First-principles data

PBEsol run on WRe2 [P-3m1], neutral H interstitial, 24-atom cell finished: electronic DOS in a window of about ±0.4 eV centered on the Fermi energy = 0.821 states/eV per atom
vdW-DF-cx run on MoSi6W2 [C2/m, #12] finished: electronic DOS in a window of about ±0.4 eV centered on the Fermi energy = 0.121 states/eV per atom
WC run on Ge3Si5Ta2W2 [Pm, #6], point defect Al(Si) (site 4 of 5), dopant: Al, 20% finished: electronic DOS in a window of about ±0.4 eV centered on the Fermi energy = 0.299 states/eV per atom
LDA run on trigonal Bi2Pt [P31m, #157] finished: electronic DOS in a window of about ±0.4 eV centered on the Fermi energy = 0.412 states/eV per atom
r²SCAN run on Ba2O3Pd [Immm, #71], point defect O(i)^×, periodic cell with 30 atoms finished: electronic DOS in a window of about ±0.4 eV centered on the Fermi energy = 0.140 states/eV per atom
LAK run on C6Si5V [P-4m2, #115], point defect Sb(Si) (site 3 of 3), dopant: Sb, 20% finished: electronic DOS in a window of about ±0.4 eV centered on the Fermi energy = 0.304 states/eV per atom
LDA run on Cu4Ge2Hf3 [P-62m, #189], point defect C(i)^×, periodic cell with 27 atoms finished: electronic DOS in a window of about ±0.4 eV centered on the Fermi energy = 0.308 states/eV per atom
PBE run on AuCu2Sn3 [P-1, #2] finished: electronic DOS in a window of about ±0.4 eV centered on the Fermi energy = 0.350 states/eV per atom
r²SCAN run on Pb4Sb [P-1, #2], point defect Sn(Pb) (next to 10 Pb and 2 Sb), 1/28 substitution (remark: doubtful: the cells may differ in a second way, such as a distortion that only some of them made, so their differences needn't come from the stated change) finished: electronic DOS in a window of about ±0.4 eV centered on the Fermi energy = 0.519 states/eV per atom
r²SCAN+rVV10 run on SnTe4Zr [P-3m1, #164], point defect Bi(Te) (next to 3 Zr), dopant: Bi, 25% finished: electronic DOS in a window of about ±0.4 eV centered on the Fermi energy = 0.529 states/eV per atom
PBEsol run on Mo2CrN3 [P-6m2], Sb substituting for Mo, 25% Sb finished: electronic DOS in a window of about ±0.4 eV centered on the Fermi energy = 0.518 states/eV per atom
optB88-vdW run on NbS3SeW [P3m1, #156] (remark: doubtful) finished: electronic DOS in a window of about ±0.4 eV centered on the Fermi energy = 0.393 states/eV per atom
PBE run on CdHgNaSc [P4mm, #99], point defect Na(Cd)^×, periodic cell with 32 atoms finished: electronic DOS in a window of about ±0.4 eV centered on the Fermi energy = 0.702 states/eV per atom
LDA run on Mo2Se8TaW [P-6m2, #187], point defect V(Mo)^×, periodic cell with 36 atoms finished: electronic DOS in a window of about ±0.4 eV centered on the Fermi energy = 0.464 states/eV per atom
PBEsol run on ordered W0.625Mo0.375 [C2/m, #12] finished: electronic DOS in a window of about ±0.4 eV centered on the Fermi energy = 0.531 states/eV per atom
LDA run on GeHfSi3Zr3 [Pm, #6] finished: electronic DOS in a window of about ±0.4 eV centered on the Fermi energy = 0.316 states/eV per atom
PBE run on Hf2TiN3 [C2/m] finished: electronic DOS in a window of about ±0.4 eV centered on the Fermi energy = 0.359 states/eV per atom
rSCAN run on CHf2N3Ti2 [R-3m, #166], point defect V(C)^×, periodic cell with 32 atoms finished: electronic DOS in a window of about ±0.4 eV centered on the Fermi energy = 0.305 states/eV per atom
PBEsol run on Chevrel-phase Mo6Se8Tl, point defect S(Se) (3-fold site), 1/16 substitution finished: electronic DOS in a window of about ±0.4 eV centered on the Fermi energy = 0.530 states/eV per atom
r²SCAN run on RhRu3 [P-6m2, #187], point defect Rh(Ru)^× (next to 12 Ru), periodic cell with 36 atoms finished: electronic DOS in a window of about ±0.4 eV centered on the Fermi energy = 0.880 states/eV per atom
r²SCAN run on As2CuNiSr [I-4m2, #119] finished: electronic DOS in a window of about ±0.4 eV centered on the Fermi energy = 0.380 states/eV per atom
r²SCAN run on NbS [P-6m2, #187], point defect Ta(Nb), dopant: Ta, 12.5% finished: electronic DOS in a window of about ±0.4 eV centered on the Fermi energy = 0.575 states/eV per atom
r²SCAN run on C5Si4Ta [R3m, #160], point defect As(C) (site 3 of 5), 1/20 substitution (remark: doubtful: the average over energy may be far from the value at the Fermi level itself, and can even change the other way) finished: electronic DOS in a window of about ±0.4 eV centered on the Fermi energy = 0.172 states/eV per atom
PBEsol run on Hf2S [P63/mmc], Zr substituting for Hf, under -0.8% of biaxial strain in the (0001) plane, 25% Zr finished: electronic DOS in a window of about ±0.4 eV centered on the Fermi energy = 0.474 states/eV per atom
PBE run on CN4Nb5 [I4/m, #87], point defect O(i)^×, periodic cell with 30 atoms finished: electronic DOS in a window of about ±0.4 eV centered on the Fermi energy = 0.380 states/eV per atom
PW91 run on CuLi2S2 [Pmm2, #25], point defect S(i)^×, periodic cell with 30 atoms finished: electronic DOS in a window of about ±0.4 eV centered on the Fermi energy = 0.499 states/eV per atom
PBEsol run on AsGaInSb [R3m, #160], point defect P(As), biaxially strained by +1.5% in the ordered crystal's own (0001) plane, 1 out of 7 finished: electronic DOS in a window of about ±0.4 eV centered on the Fermi energy = 0.117 states/eV per atom
PW91 run on Ga4PbSi [R3m, #160], point defect Sn(Ga) (site 3 of 4), dopant: Sn, 25% finished: electronic DOS in a window of about ±0.4 eV centered on the Fermi energy = 0.464 states/eV per atom
LAK run on CdSr [Pm-3m, #221] finished: electronic DOS in a window of about ±0.4 eV centered on the Fermi energy = 0.730 states/eV per atom
AM05 run on Si5C3Ge2 [P3m1], neutral Si-on-C antisite (site 2 of 3), 30-atom cell finished: electronic DOS in a window of about ±0.4 eV centered on the Fermi energy = 0.231 states/eV per atom
PBEsol run on WAu [Pm-3m] finished: electronic DOS in a window of about ±0.4 eV centered on the Fermi energy = 1.143 states/eV per atom, ΔE_mix vs. Im-3m W and Im-3m Au = 760.5 meV atom⁻¹
PW91 run on MnP-type GePd [Pnma, #62], point defect Si(Ge), dopant: Si, 25% finished: electronic DOS in a window of about ±0.4 eV centered on the Fermi energy = 0.295 states/eV per atom